{"formula": "CdCl2-type NiI2", "sg": "R-3m", "case": "sheet, 1 layer", "xc": "DFT-LDA", "remark": "not the ground state", "net magnetization [μ_B/atom]": 0.7}
{"formula": "NiCu", "sg": "P-6m2", "case": "(11-20) surface, 3.7 Å film", "xc": "DFT-LDA", "work function [eV]": 4.9}
{"formula": "blue gold (AuIn2)", "case": "(110) face, slab thickness = 4.6 Å", "xc": "GGA-PBEsol", "remark": "doubtful", "DOS within ~0.2 eV of EF [states/eV per atom]": 0.508}
{"formula": "CuSn5O6", "sg": "P4mm", "case": "Ga-on-Sn substitution (Ga_Sn) (site 3 of 5), 10% Ga-doped", "xc": "rev-vdW-DF2", "DOS within ~0.4 eV of EF [states/eV per atom]": 0.174}
{"formula": "B1 LaSb", "case": "(110) face, slab thickness = 11.4 Å", "xc": "GGA-PBEsol", "avg. NN distance rNN [Å]": 3.179, "film thickness t from the outermost nuclear positions [Å]": 9.210, "minimum atomic pair distance r_min [Å]": 3.108}
{"formula": "Cu3Au-type PdAu3", "xc": "vdW-DF2", "V/N [Å³/atom]": 20}
{"formula": "RuCo5", "sg": "C2/m", "case": "(100) face, slab thickness = 18.3 Å", "xc": "PET-OMat-S (machine-learned potential)", "surface formation energy [J/m2]": 2.2}
{"formula": "MgGeO3", "sg": "C2/m", "case": "(001) surface, 17.2 Å film", "xc": "r²SCAN", "valence band maximum below the vacuum level [eV]": 6.6}
{"formula": "L12 TiNi3", "sg": "Pm-3m", "case": "(111) face, slab thickness = 4.1 Å", "xc": "r²SCAN+rVV10", "remark": "doubtful: it includes the strain energy of another functional's geometry", "surface formation energy [J/m2]": 2.6}
{"formula": "Ge2SiN4", "sg": "Imma", "case": "neutral Ge monovacancy (V_Ge) (4-fold site), 28-atom host supercell", "xc": "GGA-PBEsol", "remark": "doubtful", "net magnetic moment of the simulation cell (spin only) [Bohr magnetons]": 0.123, "largest atomic spin magnetic moment [Bohr magnetons]": 0.010}
{"formula": "KNaMg2F6", "sg": "P4/mmm", "case": "Cs-on-K substitution (Cs_K), 1 of 4 replaced", "xc": "r²SCAN", "substitution energy [eV]": 0.8}
{"formula": "La2MnSb4", "sg": "P-4m2", "xc": "r²SCAN", "lattice parameter along the a axis [Å]": 4.456, "unit cell dimension c [Å]": 10.39}
{"formula": "ZrSn3S8", "sg": "R-3m", "case": "P-on-S substitution (P_S) (next to 3 Sn), 1 of 16 replaced", "xc": "BLYP", "remark": "doubtful: it includes the strain energy of another functional's geometry", "substitution energy [eV]": 1.6}
{"formula": "high-temperature tetragonal NbPO5", "case": "neutral O monovacancy (V_O) (next to 1 Nb), 28-atom supercell, elemental reference states", "xc": "GGA-PBEsol", "energy of formation [eV]": 5.9}
{"formula": "In5As2Sb3", "sg": "I-4m2", "case": "(100) face, slab thickness = 4.6 Å", "xc": "DFT-LDA", "remark": "doubtful: it includes the strain energy of another functional's geometry", "surface formation energy [J/m2]": 0.5}
{"formula": "ZnCdHfGeO6", "sg": "R3", "xc": "DFT-LDA", "electron effective mass m* [m0]": 0.28}
{"formula": "KLaC4", "sg": "C2", "case": "neutral C monovacancy (V_C) (5-fold site), 24-atom supercell, elemental reference states", "xc": "GGA-PBEsol", "energy of formation [eV]": 2.3}
{"formula": "rocksalt LiCl", "sg": "Fm-3m", "case": "(001) face, slab thickness = 15.4 Å", "xc": "DFT-LDA", "remark": "doubtful: it includes the strain energy of another functional's geometry", "surface formation energy [J/m2]": 0.3}
{"formula": "ZrPdSn", "sg": "F-43m", "case": "neutral interstitial O atom (O_i), 24-atom host supercell", "xc": "HSE", "calculated largest eigenvalue gap in the neighborhood of the Fermi level [eV]": 0.434, "calculated energy separation between the highest filled and lowest empty states [eV]": 0.434}
{"formula": "GaAl3P3As", "sg": "Cm", "case": "neutral Al monovacancy (V_Al) (next to 2 As and 2 P), biaxial ε∥ = -1%, (001) plane in the ordered lattice's basis, cell size 32 atoms, μi at pure-element values", "xc": "PET-OMat-S (machine-learned potential)", "energy of formation [eV]": 4.0}
{"formula": "MnFeSb", "sg": "P-62m", "xc": "r²SCAN", "ΔEf [eV per atom]": 0.1}
{"formula": "Sc5AlN6", "sg": "C2/m", "case": "(100) surface, 6.7 Å film", "xc": "PET-MAD-S 1.6+D3(BJ) (machine-learned potential)", "surface formation energy [J/m2]": 1.7}
{"formula": "WTiO4", "sg": "P21/c", "xc": "GGA-PBEsol", "lattice parameter along the a axis [Å]": 5.558, "lattice parameter b [Å]": 4.752, "unit cell dimension c [Å]": 5.572, "crystal density [g/cm3]": 7.574, "avg. NN distance rNN [Å]": 1.970, "cell angle beta (conventional cell) [deg]": 118.2}
{"formula": "SnSi4C5", "sg": "P3m1", "xc": "HSE06@PBE", "calculated largest eigenvalue gap in the neighborhood of the Fermi level [eV]": 1.803, "calculated energy separation between the highest filled and lowest empty states [eV]": 1.803}
{"formula": "ZrSeS2", "sg": "Pm", "case": "sheet, 1 layer", "xc": "PET-OMAD-S+D3(BJ) (machine-learned potential)", "energy of cleavage [J/m2]": 0.6}
{"formula": "wurtzite MgO", "case": "(10-10) face, slab thickness = 8.6 Å", "xc": "GGA-PBE", "avg. NN distance rNN [Å]": 1.930, "film thickness t from the outermost nuclear positions [Å]": 6.539, "minimum atomic pair distance r_min [Å]": 1.890}
{"formula": "SnPtS2Se2", "sg": "P2/m", "case": "atomically thin sheet, 1L nanosheet", "xc": "PBE+D3(BJ)", "valence band maximum below the vacuum level [eV]": 5.9}
{"formula": "BaCaSn2O6", "sg": "Fm-3m", "xc": "GGA-PBE", "Debye temperature derived from elastic moduli [K]": 521.1}
{"formula": "MgFe2O3", "case": "(001) film, about 13 Å thick, with Mn for the outermost Fe", "xc": "GGA-PBEsol", "remark": "doubtful", "net magnetization [μ_B/atom]": 1.4}
{"formula": "rocksalt AgCl", "case": "(001) face, slab thickness = 11.2 Å", "observed": "AgCl (Fm-3m): electron affinity 3 eV", "xc": "HSE06@PBE", "electron affinity χ [eV]": 4.2}
{"formula": "Nb2W2Mo", "sg": "I4/mmm", "case": "Hf substituting for Nb, 10% Hf", "xc": "DFT-LDA", "lattice parameter along the a axis [Å]": 3.173, "unit cell dimension c [Å]": 15.97, "⟨dNN⟩ (dopant site, 8-fold coordination) [Å]": 2.791, "lattice volume change on a per-atom basis [%]": 0.511}
{"formula": "β-Ga2O3", "sg": "C2/m", "case": "(100) face, slab thickness = 6.0 Å", "observed": "bulk Ga2O3 (β, C2/m): optical gap 4.7 eV (single crystal, (100) face, UV transmission)", "xc": "RPBE", "calculated band gap Eg [eV]": 2.3}